Calculated properties

Within r2SCAN+rVV10, C₄H₁₀O (#1) is found to have a calculated Eg (direct) of 6.42 eV. Within r2SCAN meta-GGA, LiBeH3 (P-1) is found to have a 1s-projected electron count per H site in the occupied bands of 1.2 and a H 1s-band center vs. VBM (occupied states) of -2.06 eV. HfPt (#62) was studied in r2SCAN meta-GGA, where its reflectivity at 450 nm equals 45 %, its reflectivity at 550 nm equals 51 %, its reflectivity at 633 nm equals 47 % and its reflectivity at 650 nm equals 47 %. Within r2SCAN meta-GGA, ZrTi₂NiPd₃As₄ (#6) is found to have a Zr 4d projected DOS at the Fermi level (states/eV per Zr atom) of 0.17, a Ti 3d projected DOS at the Fermi level (states/eV per Ti atom) of 0.34, a Ni 3d projected DOS at the Fermi level (states/eV per Ni atom) of 0.17, a Pd 4d projected DOS at the Fermi level (states/eV per Pd atom) of 0.071, an As 4s projected DOS at the Fermi level (states/eV per As atom) of 0.003 and an As 4p projected DOS at the Fermi level (states/eV per As atom) of 0.070.